Computed values

Compound & Space group & System & Method & Remark & Result \\
\hline
C49 zirconium disilicide & - & (100)-oriented surface, slab thickness = 9.2 Å & HSE & - & electronic density of states near the Fermi level (within about 0.2 eV) 0.432 states/eV per atom \\
MgTaN$_2$ & I4$_1$/amd & (101)-oriented surface, slab thickness = 11.5 Å & r²SCAN+SOC & - & electronic density of states near the Fermi level (within about 0.2 eV) 0.223 states/eV per atom \\
Gd$_2$CoAl$_4$Ge$_2$ & I4/mmm & - & HSE12s & - & electronic density of states near the Fermi level (within about 0.2 eV) 0.211 states/eV per atom; spin polarization near E$_F$ -3.74 %; maximum spin magnetic moment on a single atom 7.135 μB \\
V3Cr4 & R3m & (11-20) surface, 6.1 Å film & r²SCAN+rVV10 & - & electronic density of states near the Fermi level (within about 0.2 eV) 1.195 states/eV per atom \\
HfZr$_5$N$_5$ & C2/m & (100)-oriented surface, slab thickness = 4.8 Å & HSE & - & electronic density of states near the Fermi level (within about 0.2 eV) 0.398 states/eV per atom \\
GaSb (gallium(III) antimonide) & - & (100) thin film, approximately 14 Å thick, with Bi on the outermost Sb sites & rSCAN & - & electronic density of states near the Fermi level (within about 0.2 eV) 0.414 states/eV per atom \\
Co3Pt & I4/mmm & (100) surface, 7.2 Å film & HSE & doubtful: the cells may be in different spin or electronic states, so their differences needn't come from the stated change & electronic density of states near the Fermi level (within about 0.2 eV) 0.220 states/eV per atom; spin polarization near E$_F$ -20.94 %; maximum spin magnetic moment on a single atom 2.285 μB \\
ScZr$_2$Au$_6$ & C2/m & (100)-oriented surface, slab thickness = 6.5 Å & r²SCAN & - & electronic density of states near the Fermi level (within about 0.2 eV) 0.647 states/eV per atom \\
Nb$_5$IrRh$_4$ & P4/mmm & (110)-oriented surface, slab thickness = 4.0 Å & GAM & doubtful & electronic density of states near the Fermi level (within about 0.2 eV) 1.226 states/eV per atom \\
Rh$_3$Sn$_4$ & R$\bar{3}$m & (10$\bar{1}$1)-oriented surface, slab thickness = 10.5 Å & SG4 & - & electronic density of states near the Fermi level (within about 0.2 eV) 0.566 states/eV per atom \\
MgLaPt & P4/nmm & (100)-oriented surface, slab thickness = 10.5 Å & r²SCAN & - & electronic density of states near the Fermi level (within about 0.2 eV) 0.666 states/eV per atom \\
CrRu$_3$ & Pmmn & (001)-oriented surface, slab thickness = 13.8 Å & HSE & - & electronic density of states near the Fermi level (within about 0.2 eV) 0.681 states/eV per atom \\
Y$_3$RuAu$_2$ & P4/mmm & - & r²SCAN & - & electronic density of states near the Fermi level (within about 0.2 eV) 0.555 states/eV per atom \\
InAlBSb3 & Imm2 & (010) surface, 8.3 Å film & r²SCAN+D3(BJ) & - & electronic density of states near the Fermi level (within about 0.2 eV) 0.120 states/eV per atom \\
Ti$_2$Bi & I4/mmm & (100)-oriented surface, slab thickness = 8.1 Å & GGA-PBEsol & - & electronic density of states near the Fermi level (within about 0.2 eV) 1.545 states/eV per atom \\
Ca$_2$ScO$_3$ & Immm & (001)-oriented surface, slab thickness = 19.7 Å & r²SCAN & - & electronic density of states near the Fermi level (within about 0.2 eV) 0.300 states/eV per atom \\
(101)-oriented YMn2Ga4 surface & #139 & 4.0-Å-thick slab & HSE & - & electronic density of states near the Fermi level (within about 0.2 eV) 0.415 states/eV per atom; spin polarization near E$_F$ 10.03 %; maximum spin magnetic moment on a single atom 4.430 μB \\
Zr$_2$Co$_3$Al & P6$_3$/mmc & (10$\bar{1}$0)-oriented surface, slab thickness = 13.1 Å & DFT-LDA & - & electronic density of states near the Fermi level (within about 0.2 eV) 0.982 states/eV per atom \\
IrCu & C2/m & (100) surface, 4.3 Å film & DFT-LDA & - & electronic density of states near the Fermi level (within about 0.2 eV) 1.585 states/eV per atom \\
IrO3 & R-3c & (11-20) surface, 12.0 Å film & vdW-DF2 & - & electronic density of states near the Fermi level (within about 0.2 eV) 0.526 states/eV per atom \\
BaAu$_4$As$_2$ & - & (100) thin film, roughly 12 angstroms thick, using the ordered phase's crystallographic axes, outermost gold atoms replaced by mercury & GGA-PBEsol & doubtful & electronic density of states near the Fermi level (within about 0.2 eV) 0.465 states/eV per atom \\
YAgCuIn & F$\bar{4}$3m & (110)-oriented surface, slab thickness = 4.8 Å & r²SCAN & - & electronic density of states near the Fermi level (within about 0.2 eV) 0.493 states/eV per atom \\
Zr$_3$FeN & Cmcm & (110)-oriented surface, slab thickness = 12.5 Å & r²SCAN & - & electronic density of states near the Fermi level (within about 0.2 eV) 0.689 states/eV per atom \\
PdZn$_8$ & I4/mmm & (100)-oriented surface, slab thickness = 8.1 Å & r²SCAN & doubtful & electronic density of states near the Fermi level (within about 0.2 eV) 0.359 states/eV per atom \\
Y$_5$Sn$_3$ & I4/mcm & (101)-oriented surface, slab thickness = 13.5 Å & GGA-PBEsol & - & electronic density of states near the Fermi level (within about 0.2 eV) 1.175 states/eV per atom \\
gersdorffite-Pca21 (nickel arsenide sulfide) & - & (010)-oriented surface, slab thickness = 11.2 Å & HSE12s & - & electronic density of states near the Fermi level (within about 0.2 eV) 0.404 states/eV per atom \\
Hf2Zr2CN & Cmmm & (100) surface, 3.8 Å film & r²SCAN & - & electronic density of states near the Fermi level (within about 0.2 eV) 0.928 states/eV per atom \\
Ti$_2$In$_3$ & P4/m & - & DFT-LDA & - & electronic density of states near the Fermi level (within about 0.2 eV) 0.667 states/eV per atom \\
YCoGe$_2$ & Cmcm & - & r²SCAN & - & electronic density of states near the Fermi level (within about 0.2 eV) 0.442 states/eV per atom \\
Zr$_2$RhAu$_6$ & C2/m & - & r²SCAN & - & electronic density of states near the Fermi level (within about 0.2 eV) 0.388 states/eV per atom \\
Ag3Al & C2/c & (001) surface, 11.7 Å film & GGA-PBEsol & - & electronic density of states near the Fermi level (within about 0.2 eV) 0.304 states/eV per atom \\
Hf$_2$TiGe$_2$ & P4/mbm & - & HSE & - & electronic density of states near the Fermi level (within about 0.2 eV) 0.529 states/eV per atom \\